DFT results

At the r²SCAN level, a complex of germanium substituting for gallium and manganese substituting for gallium (Ge_Ga–Mn_Ga) in wurtzite gallium(III) nitride [P6₃mc, hexagonal] (lowest-energy configuration for each charge state) (remark: not checked against measurements) shows a relaxation volume of the defect with charge +1, electron chemical potential at the VBM of 0.8 Å³, a relaxation volume of the defect with charge +1, electron chemical potential at the CBM of 6.5 Å³, a dΔE_f/dε for (001) in-plane biaxial strain (positive in tension), q = +1, ε_F = 0 at the VBM of -102 meV/%, a minimum ∂E_form/∂ε over orientations, uniaxial tension along [100] with lateral relaxation, charge state +1, Fermi level at E_v of -43 meV/% and a max. dE_f/dε over orientations (uniaxial stress ∥ [100], tensile ε > 0, q = +1, E_F = E_VBM) of -26 meV/%. At the HSE06 level, a complex of scandium substituting for magnesium and a magnesium vacancy (Sc_Mg–V_Mg) in MgO (magnesia) [Fm-3m, cubic] (lowest-energy configuration for each charge state) (remark: not checked against measurements) shows a relaxation volume ΔV_rel of the 0 charge state of 4.9 Å³. At the r²SCAN level, Sn on Hf's site next to interstitial Li in monoclinic HfO2 [P21/c] (in its lowest form at each charge) (remark: not checked against measurements) shows a relaxation volume of the defect with charge -1, electron chemical potential at the VBM of 17.8 Å³, a relaxation volume of the defect with charge -1, electron chemical potential at the CBM of 16.9 Å³, a dΔE_f/dε for (001) in-plane biaxial strain (positive in tension), q = -1, ε_F = 0 at the VBM of -280 meV/% and a strain coefficient of the formation energy for uniaxial stress along [100], tension positive, charge state q = -1, E_F = VBM of -132 meV/%. According to r²SCAN, tin substituting for phosphorus (Sn_P) in 3C-gallium(III) phosphide (lowest-energy configuration for each charge state) (remark: the spin is unsure; not checked against measurements) has a relaxation volume of the defect with charge +1, electron chemical potential at the VBM of 16.4 Å³, a relaxation volume of the defect with charge +1, electron chemical potential at the CBM of 13.3 Å³, a dΔE_f/dε for (001) in-plane biaxial strain (positive in tension), q = +1, ε_F = 0 at the VBM of -103 meV/%, a minimum ∂E_form/∂ε over orientations, uniaxial tension along [110] with lateral relaxation, charge state +1, Fermi level at E_v of -74 meV/% and a max. dE_f/dε over orientations (uniaxial stress ∥ [110], tensile ε > 0, q = +1, E_F = E_VBM) of -28 meV/%. According to HSE06, silver substituting for gallium (Ag_Ga) in CuAu-type In₀.₅Ga₀.₅As (atomically ordered alloy, global-minimum geometry for each charge state q) (remark: not checked against measurements) has a relaxation volume of the defect with charge -1, electron chemical potential at the VBM of 5.6 Å³, a relaxation volume of the defect with charge -1, electron chemical potential at the CBM of -11.0 Å³, a dΔE_f/dε for (001) in-plane biaxial strain (positive in tension), q = -1, ε_F = 0 at the VBM of -58 meV/% and a strain derivative of the defect formation energy, dE_f/dε, for uniaxial tensile stress along [100] (tetragonal cell axes), q = -1, E_F at the VBM of -28 meV/%. According to DD-r2SCAN, La on Zr's site next to interstitial H in monoclinic ZrO2 [P21/c] (in its lowest form at each charge) (remark: not checked against measurements) has a relaxation volume ΔV_rel of the 0 charge state of 17.1 Å³, a rate of change of formation energy with (001) in-plane biaxial tensile strain at charge 0 of -284 meV/% and a dE_f/dε (uniaxial stress ∥ [100], tensile ε > 0, q = 0) of -114 meV/%. According to r²SCAN, a complex of hafnium substituting for yttrium and an oxygen vacancy (Hf_Y–V_O) in bixbyite yttrium(III) oxide (lowest-energy configuration for each charge state) (remark: not checked against measurements) has a relaxation volume of the defect with charge +1, electron chemical potential at the VBM of -6.5 Å³, a relaxation volume of the defect with charge +1, electron chemical potential at the CBM of -2.1 Å³, a minimum dE_f/dε over defect orientations for biaxial tensile strain in the (001) plane, q = +1, E_F at the VBM of 55 meV/%, an upper bound over defect orientations of the formation energy change per unit tensile biaxial strain in the (001) plane, charge +1, Fermi level at VBM of 66 meV/%, a minimum ∂E_form/∂ε over orientations, uniaxial tension along [110] with lateral relaxation, charge state +1, Fermi level at E_v of 1 meV/% and a max. dE_f/dε over orientations (uniaxial stress ∥ [110], tensile ε > 0, q = +1, E_F = E_VBM) of 43 meV/%. At the DD-r2SCAN level, a gallium–antimony divacancy (V_Ga–V_Sb) in gallium(III) antimonide-I (lowest-energy configuration for each charge state) (remark: not checked against measurements) shows a relaxation volume of the defect with charge -2, electron chemical potential at the VBM of -35.6 Å³, a relaxation volume of the defect with charge -2, electron chemical potential at the CBM of -82.1 Å³, a minimum dE_f/dε over defect orientations for biaxial tensile strain in the (001) plane, q = -2, E_F at the VBM of 105 meV/%, an upper bound over defect orientations of the formation energy change per unit tensile biaxial strain in the (001) plane, charge -2, Fermi level at VBM of 212 meV/%, a minimum ∂E_form/∂ε over orientations, uniaxial tension along [110] with lateral relaxation, charge state -2, Fermi level at E_v of 44 meV/% and a max. dE_f/dε over orientations (uniaxial stress ∥ [110], tensile ε > 0, q = -2, E_F = E_VBM) of 158 meV/%. At the DD-r2SCAN level, Al on Hf's site next to W on Hf's site in HfZrO4 [Pc] (an ordered alloy, in its lowest form at each charge) (remark: not checked against measurements) shows a relaxation volume ΔV_rel of the 0 charge state of -7.1 Å³. According to DD-r2SCAN, a complex of boron substituting for silicon and lanthanum substituting for hafnium (B_Si–La_Hf) in HfSiO₄ (hafnium orthosilicate) [I4₁/amd, tetragonal] (lowest-energy configuration for each charge state) (remark: not checked against measurements) has a relaxation volume of the defect with charge -1, electron chemical potential at the VBM of 11.0 Å³ and a relaxation volume of the defect with charge -1, electron chemical potential at the CBM of 7.1 Å³. According to r²SCAN, a complex of carbon substituting for phosphorus and oxygen substituting for phosphorus (C_P–O_P) in zinc-blende indium(III) phosphide [F-43m, cubic] (lowest-energy configuration for each charge state) has a relaxation volume ΔV_rel of the 0 charge state of -34.1 Å³, a min. slope of formation energy vs. (001) biaxial tensile strain across orientational variants of the defect, charge 0 of 116 meV/%, a (dE_f/dε_∥)_max over orientations, (001) biaxial strain, tension positive, q = 0 of 140 meV/%, a minimum ∂E_form/∂ε over orientations, uniaxial tension along [110] with lateral relaxation, charge state 0 of 26 meV/% and a strain derivative of the defect formation energy for uniaxial stress along [110] (tensile strain positive), charge state 0, maximum over defect orientations of 92 meV/%. At the HSE06 level, a complex of nitrogen substituting for oxygen and the hydrogen interstitial (N_O–Hᵢ) in rhombohedral lanthanum aluminum oxide [R-3c, rhombohedral] (lowest-energy configuration for each charge state) (remark: rough, as the host's stress is far from linear; the pair may not be bound; not checked against measurements) shows a relaxation volume of the defect with charge -2, electron chemical potential at the VBM of 9.8 Å³, a relaxation volume of the defect with charge -2, electron chemical potential at the CBM of 12.7 Å³, a dΔE_f/dε for (001) in-plane biaxial strain (positive in tension), q = -2, ε_F = 0 at the VBM of -84 meV/%, a minimum ∂E_form/∂ε over orientations, uniaxial tension along [100] with lateral relaxation, charge state -2, Fermi level at E_v of -126 meV/% and a max. dE_f/dε over orientations (uniaxial stress ∥ [100], tensile ε > 0, q = -2, E_F = E_VBM) of 48 meV/%. According to r²SCAN, a complex of nitrogen substituting for oxygen and nitrogen substituting for oxygen (N_O–N_O) in θ-aluminium oxide [C2/m, monoclinic] (lowest-energy configuration for each charge state) (remark: the pair may not be bound; not checked against measurements) has a relaxation volume of the defect with charge -2, electron chemical potential at the VBM of 7.9 Å³, a relaxation volume of the defect with charge -2, electron chemical potential at the CBM of -6.5 Å³, a dΔE_f/dε for (001) in-plane biaxial strain (positive in tension), q = -2, ε_F = 0 at the VBM of -170 meV/% and a strain coefficient of the formation energy for uniaxial stress along [100], tension positive, charge state q = -2, E_F = VBM of -56 meV/%. At the DD-r2SCAN level, a complex of boron substituting for silicon and sulfur substituting for carbon (B_Si–S_C) in 4H-carborundum (lowest-energy configuration for each charge state) (remark: not checked against measurements) shows a relaxation volume of the defect with charge +1, electron chemical potential at the VBM of 2.4 Å³, a relaxation volume of the defect with charge +1, electron chemical potential at the CBM of 2.9 Å³, a dΔE_f/dε for (001) in-plane biaxial strain (positive in tension), q = +1, ε_F = 0 at the VBM of -109 meV/%, a minimum ∂E_form/∂ε over orientations, uniaxial tension along [100] with lateral relaxation, charge state +1, Fermi level at E_v of -54 meV/% and a max. dE_f/dε over orientations (uniaxial stress ∥ [100], tensile ε > 0, q = +1, E_F = E_VBM) of -23 meV/%. According to r²SCAN, the chlorine interstitial (Clᵢ) in zircon-type ZrSiO₄ (ground-state configuration along the migration path) (remark: a rival form or path lies close; not checked against measurements) has a relaxation volume of the defect with charge +1, electron chemical potential at the VBM of 11.8 Å³ and a relaxation volume of the defect with charge +1, electron chemical potential at the CBM of 16.2 Å³. According to r²SCAN, the nitrogen interstitial (Nᵢ) in rutile stannic oxide (ground-state configuration along the migration path) (remark: not checked against measurements) has a relaxation volume of the defect with charge +3, electron chemical potential at the VBM of 10.4 Å³ and a relaxation volume of the defect with charge +3, electron chemical potential at the CBM of 36.1 Å³. At the DD-r2SCAN level, germanium substituting for zinc (Ge_Zn) in ZnTe (zinc telluride) [F-43m, cubic] (lowest-energy configuration for each charge state) (remark: not checked against measurements) shows a relaxation volume of the defect with charge +2, electron chemical potential at the VBM of 14.8 Å³, a relaxation volume of the defect with charge +2, electron chemical potential at the CBM of 48.6 Å³, a dΔE_f/dε for (001) in-plane biaxial strain (positive in tension), q = +2, ε_F = 0 at the VBM of -43 meV/% and a strain coefficient of the formation energy for uniaxial stress along [110], tension positive, charge state q = +2, E_F = VBM of -21 meV/%. At the r²SCAN level, vacancy-trapped carbon in Ag (elemental silver) [Fm-3m, cubic] (nearest neighbors of C: 6 Ag) (remark: rough, from a coarse k-mesh) shows a V_rel of 2.3 Å³. According to HSE06, Au on Zn's site in wurtzite ZnO [P63mc] (in its lowest form at each charge) (remark: not checked against measurements) has a relaxation volume ΔV_rel of the 0 charge state of 7.2 Å³, a rate of change of formation energy with (001) in-plane biaxial tensile strain at charge 0 of -126 meV/%, a minimum ∂E_form/∂ε over orientations, uniaxial tension along [100] with lateral relaxation, charge state 0 of -70 meV/% and a strain derivative of the defect formation energy for uniaxial stress along [100] (tensile strain positive), charge state 0, maximum over defect orientations of -18 meV/%. According to HSE06, a complex of substitutional bismuth and substitutional carbon (Bi_Ge–C_Ge) in diamond-cubic germanium (lowest-energy configuration for each charge state) has a relaxation volume of the defect with charge -1, electron chemical potential at the VBM of -5.1 Å³, a relaxation volume of the defect with charge -1, electron chemical potential at the CBM of -13.2 Å³, a dΔE_f/dε for (001) in-plane biaxial strain (positive in tension), q = -1, ε_F = 0 at the VBM of 30 meV/%, a minimum ∂E_form/∂ε over orientations, uniaxial tension along [110] with lateral relaxation, charge state -1, Fermi level at E_v of -37 meV/% and a max. dE_f/dε over orientations (uniaxial stress ∥ [110], tensile ε > 0, q = -1, E_F = E_VBM) of 66 meV/%. At the r²SCAN level, the palladium interstitial (Pdᵢ) in bixbyite scandium(III) oxide (ground-state configuration along the migration path) (remark: a rival form or path lies close; not checked against measurements) shows a relaxation volume ΔV_rel of the 0 charge state of 14.4 Å³. At the HSE06 level, a complex of zinc substituting for aluminum and zirconium substituting for aluminum (Zn_Al–Zr_Al) in wurtzite aluminium nitride [P6₃mc, hexagonal] (lowest-energy configuration for each charge state) (remark: not checked against measurements) shows a relaxation volume of the defect with charge -1, electron chemical potential at the VBM of 13.3 Å³, a relaxation volume of the defect with charge -1, electron chemical potential at the CBM of 6.3 Å³, a dΔE_f/dε for (001) in-plane biaxial strain (positive in tension), q = -1, ε_F = 0 at the VBM of -471 meV/%, a minimum ∂E_form/∂ε over orientations, uniaxial tension along [100] with lateral relaxation, charge state -1, Fermi level at E_v of -173 meV/% and a max. dE_f/dε over orientations (uniaxial stress ∥ [100], tensile ε > 0, q = -1, E_F = E_VBM) of -156 meV/%. At the HSE06 level, a complex of carbon substituting for oxygen and gallium substituting for indium (C_O–Ga_In) in bixbyite indium sesquioxide (lowest-energy configuration for each charge state) (remark: not checked against measurements) shows a relaxation volume of the defect with charge +2, electron chemical potential at the VBM of 12.2 Å³, a relaxation volume of the defect with charge +2, electron chemical potential at the CBM of 24.1 Å³, a minimum dE_f/dε over defect orientations for biaxial tensile strain in the (001) plane, q = +2, E_F at the VBM of -219 meV/%, an upper bound over defect orientations of the formation energy change per unit tensile biaxial strain in the (001) plane, charge +2, Fermi level at VBM of 33 meV/%, a minimum ∂E_form/∂ε over orientations, uniaxial tension along [110] with lateral relaxation, charge state +2, Fermi level at E_v of -103 meV/% and a max. dE_f/dε over orientations (uniaxial stress ∥ [110], tensile ε > 0, q = +2, E_F = E_VBM) of 52 meV/%. According to r²SCAN, interstitial sulfur diffusion in NbAl₃ (niobium trialuminide) [I4/mmm, tetragonal] (highest saddle point for 3D diffusion, S coordinated by 4 Al and 2 Nb, host Al displaced from lattice sites) (remark: rough, from a coarse k-mesh) has a V_rel of 23.4 Å³.